{"compound": "Cu2CoGeO5", "space_group": "C2/m", "method": "DFT (r2SCAN)", "volume per atom [A^3/atom]": 11.7}
{"compound": "Ag2 Hg1 Se2 Sn1 Te2", "space_group": "Fmm2", "method": "MS-B86bl", "average DOS within approximately ±0.4 eV of the Fermi level [states/eV per atom]": 0.145}
{"compound": "C4 Hf1 Ta4 V1", "space_group": "P2/m", "system": "nitrogen-on-carbon substitution (N_C) (next to 2 Hf, 3 Ta and 1 V), 1 of 16 replaced", "method": "HISS", "average DOS within approximately ±0.4 eV of the Fermi level [states/eV per atom]": 0.259}
{"compound": "Au1 Pd1 Ti1", "space_group": "I4mm", "method": "DFT (r2SCAN)", "formation energy from the elements [eV/atom]": -0.64}
{"compound": "Pd2Au2Bi", "space_group": "P4/mbm", "system": "(100) surface, 10.8 Å film", "method": "DFT (r2SCAN)", "average DOS within approximately ±0.2 eV of the Fermi level [states/eV per atom]": 0.456}
{"compound": "YCu7O12", "space_group": "Im-3", "method": "DFT (PBEsol)", "average DOS within approximately ±0.4 eV of the Fermi level [states/eV per atom]": 0.413}
{"compound": "Ga2 Ir1 Ti5", "space_group": "I4/mmm", "system": "(100)-oriented surface, 9.0 Å thick layer", "method": "DFT (r2SCAN)", "mean distance to the closest neighbouring atom [Å]": 2.634, "film thickness (nucleus to nucleus) [Å]": 7.534, "minimum nearest-neighbour distance [Å]": 2.475}
{"compound": "Rh1 Sr1 Zn1", "space_group": "P4/nmm", "method": "DFT (r2SCAN)", "average DOS within approximately ±0.2 eV of the Fermi level [states/eV per atom]": 0.437}
{"compound": "Ge1 P3 S4 Y8", "space_group": "R-3m", "system": "neutral phosphorus vacancy (V_P), 32-atom supercell", "method": "DFT (r2SCAN)", "average outward movement of the atoms coordinating the defect site [Å]": 0.042, "largest displacement of a host atom [Å]": 0.048}
{"compound": "Co1 Cu1 Pt2", "space_group": "R3m", "system": "(11-20)-oriented surface, 5.3 Å thick layer", "method": "hybrid DFT (HSE06)", "magnetic moment [Bohr magnetons per atom]": 0.65}
{"compound": "Hf3 Ni2 Si4", "space_group": "C2/m", "method": "TM", "average DOS within approximately ±0.4 eV of the Fermi level [states/eV per atom]": 0.364}
{"compound": "Ba1 Ga2 Mg1 Zn2", "space_group": "P-3m1", "system": "neutral gallium vacancy (V_Ga), 24-atom supercell", "method": "DFT (r2SCAN)", "average outward movement of the atoms coordinating the defect site [Å]": 0.060, "largest displacement of a host atom [Å]": 0.082}
{"compound": "Al1 Ga3 La1", "space_group": "I4mm", "method": "DFT (PBEsol)", "bulk modulus B0 [GPa]": 73}
{"compound": "Cd1 Mg2 Se4 Zn1", "space_group": "I-42m", "system": "(100)-oriented surface, 5.9 Å thick layer", "method": "DFT (r2SCAN)", "calculated electronic band gap [eV]": 1.16}
{"compound": "C1 Nb1 Ta3", "space_group": "C2/m", "method": "vdW-DF3-opt2", "remark": "doubtful: it includes the strain energy of another functional's geometry", "formation energy from the elements [eV/atom]": -0.31}
{"compound": "Ba1 Pd2 S4", "space_group": "P2_1/m", "system": "bismuth-on-sulfur substitution (Bi_S) (next to 1 S), 1 of 16 replaced", "method": "vdW-DF2", "calculated highest occupied to lowest unoccupied eigenvalue gap [eV]": 0.000}
{"compound": "HfGeSe", "space_group": "P4/nmm", "system": "(100) surface, 11.1 Å film", "method": "r2SCAN+D3(BJ)-ATM", "ionization energy [eV]": 4.46}
{"compound": "Cd2 Hg1 O3", "space_group": "R-3m", "system": "(11-20)-oriented surface, 5.1 Å thick layer", "method": "DFT (r2SCAN)", "electron affinity (EA) [eV]": 4.45}
{"compound": "Ge4 O9 Sn1", "space_group": "C2", "method": "hybrid DFT (HSE06)", "calculated largest Eg near the Fermi energy [eV]": 4.620, "calculated highest occupied to lowest unoccupied eigenvalue gap [eV]": 4.620}
{"compound": "In1 Pt3", "space_group": "C2/m", "system": "neutral platinum vacancy (V_Pt) (site 3 of 3), 32-atom supercell", "method": "DFT (r2SCAN)", "average DOS within approximately ±0.4 eV of the Fermi level [states/eV per atom]": 0.571}
{"compound": "TiCoNiCu", "space_group": "P4mm", "method": "mBEEF", "magnetic moment [Bohr magnetons per atom]": 0.15}
{"compound": "Ca6NiAs2", "space_group": "P-62m", "system": "(10-10) surface, 6.8 Å film", "method": "r2SCAN+rVV10", "remark": "doubtful: it includes the strain energy of another functional's geometry", "surface energy σ [J m⁻²]": 0.64}
{"compound": "CsBr2", "space_group": "I4/mmm", "method": "MS2", "calculated direct gap Eg,dir [eV]": 2.702}
{"compound": "hcp Co", "space_group": "P63/mmc", "system": "(0001) surface, 13.9 Å film", "method": "DFT (PBEsol)", "mean distance to the closest neighbouring atom [Å]": 2.405, "film thickness (nucleus to nucleus) [Å]": 11.81, "minimum nearest-neighbour distance [Å]": 2.390}